According to DFT-PBEsol, orthorhombic InGaNAs (Pmn2₁) has a Debye temperature derived from elastic moduli of 334.1 K.
At the DFT-PBEsol level, rhombohedral Cd₆ZnS₂Se₅ (R3m) shows a Debye temperature derived from elastic moduli of 200.6 K.
According to rigid-ion Morse (force field), triclinic Sr₄SnSi₂GeO₁₂ (P1) has a Debye temperature derived from elastic moduli of 272.6 K.
According to DFT-PBEsol, tetragonal HfTiMnAu (P4mm) has a Debye temperature derived from elastic moduli of 254.3 K.
According to DFT-PBEsol, YLuV2O8 (I-4) has a Debye temperature derived from elastic moduli of 475.9 K.
At the DFT-PBEsol level, rhombohedral ZrInSeS (R3m) shows a Debye temperature derived from elastic moduli of 236.2 K.
At the DFT-r2SCAN level, monoclinic LuCuSe₂ (C2/m) shows a Debye temperature derived from elastic moduli of 248.4 K.
According to DFT-PBEsol, rhombohedral CaPdZnGa (R3m) has a Debye temperature derived from elastic moduli of 270.1 K.
According to DFT-PBEsol, orthorhombic TiSi₂C₃ (Imm2) has a Debye temperature derived from elastic moduli of 731.6 K.
According to DFT-HSE06, tetragonal ScZrAl (I4mm) has a Debye temperature derived from elastic moduli of 396.9 K.
According to DFT-r2SCAN, trigonal Cd₄Zn₂S₃Se₃ (P3m1) has a Debye temperature derived from elastic moduli of 220.7 K.
At the DFT-PBEsol level, rhombohedral Hf₂PdN (R3m) shows a Debye temperature derived from elastic moduli of 323.4 K.
At the PET-OMat-S (machine-learned potential) level, In4AlAsN2Sb2 (Cm) shows a Debye temperature derived from elastic moduli of 244.0 K.
According to DFT-PBEsol, La2LuScO6 (P-6m2) has a Debye temperature derived from elastic moduli of 339.9 K.
At the DFT-PBEsol level, BeCdSi2As4 (I-4) shows a Debye temperature derived from elastic moduli of 360.9 K.
At the DFT-r2SCAN level, marcasite-type FeSe2 (Pnnm) shows a Debye temperature derived from elastic moduli of 485.2 K. Experimentally, it has a Debye temperature of 366 K (calorimetric).